Compound	Space group	System	Functional	Result	experimental value
orthorhombic hydrogen	Cmmm	+2.25% shear strain between [010] and [100]	HSE06@PBE	theoretical lowest direct band-gap energy E_dir 10.35 eV	unstrained H2 (solid, P63/mmc): optical gap 11.1 eV (solid hydrogen, absorption edge, approximate)
SrCaZr2O6	I-42m	-	vdW-DF-C09	electron effective mass m* 0.89 mₑ	-
Cs3Rb5O4	R3m	-	DFT (PBEsol)	E_f -1.0 eV per atom	-
InPS2Te2	C2	-	PBE+D3(BJ)	mass per unit volume 4.394 g/cc; average distance from each atom to its closest neighbor 2.307 Å; a-axis lattice constant 8.576 Å; c-axis lattice parameter 5.732 Å; angle between the a and c axes of the conventional cell 131.3 degrees; mean bond length between the In site and its 2 nearest neighbours 2.584 Å	-
rhombohedral Sr2LaFeO6	R-3	-	DFT (PBE)	magnetic moment per atom 0.3 μB per atom	-
rhombohedral yttrium orthoaluminate	R-3c	-	optB88-vdW	E_f -3.7 eV per atom	YAlO3 (perovskite, Pnma): formation enthalpy -1813.4 kJ/mol (298 K)
fluorite-type CoSi2	Fm-3m	-	DFT (PBEsol)	lowest zone-centre optic mode frequency (negative when imaginary) 341.7 cm⁻¹	-
Cu2Se	Pn-3m	-	PET-OMAD-S+D3(BJ) (machine-learned potential)	stiffness matrix element C11 54.20 GPa; stiffness matrix element C12 72.93 GPa; stiffness matrix element C44 -18.27 GPa	-